{"formula": "aminated monoclinic HfO2(001), with 3.8 bridging NH2 and 3.8 bridging OH per nm², after adsorbing 1.9 HF per nm²", "case": "1.05 nm² cell", "xc": "r2SCAN+rVV10", "remark": "a rebuilt layer, which a real surface needn't reach; the starting surface has a lower form", "back bonds broken per computational cell": 4}
{"formula": "a-InZnO (In:Zn = 5:1)", "case": "O atom (bonded to 4 In; 2.91 Å from the defect) at an O vacancy with one H 3.7 Å away (charge -1; as H on metal; the missing O was bonded to 3 In; the metals nearest to the vacant site are In at 1.9 Å, In at 2.0 Å, In at 2.4 Å, In at 2.7 Å and Zn at 4.0 Å)", "xc": "r2SCAN", "remark": "not checked against measurements; a learned potential made the glass; the structure isn't a minimum in HSE06; it may ionize in a larger cell; metals trap two of the electrons, and in HSE06 such forms are almost never as stable as charge +1; without the cell's charged background, about 0.2 eV higher per unit of positive charge; with the core hole its sign may differ", "O 1s binding energy shift in the initial-state approximation, relative to the O mean in the pristine film [eV]": 0.15, "initial-state ΔBE(O 1s) vs. the same atom without the defect [eV]": 0.20}
{"formula": "bare Ge(100), with buckled dimers (p(2×2))", "case": "band of the C-H stretch of CH3 bonded to N (the highest in wavenumber of 3 such; 3 modes per cell) at the reacting site after the step Hf(NMe2)4 → Hf(NMe2)3* + NMe2*, 1.3 nm² cell", "xc": "r2SCAN+rVV10", "remark": "the product may have lower forms", "intensity-weighted average harmonic wavenumber [cm⁻¹]": 2971, "anharmonic vibrational frequency in the Morse approximation [cm⁻¹]": 2835, "harmonic frequency ω of the deuterated analog (D for H) [cm⁻¹]": 2191}
{"formula": "hexagonal La2O3", "case": "nitrogen atom occupying an oxygen lattice site, N↑ − N↓ equivalent to 0 μB at q = +1 and 1 μB at q = 0, higher-lying local minimum at q = +1", "xc": "DD-r2SCAN", "remark": "one charge is never the lowest (negative U); the host itself traps this carrier about as well", "(+/0) defect level above the top of the valence band [eV]": 1.90, "(+/0) defect level below the bottom of the conduction band [eV]": 4.13}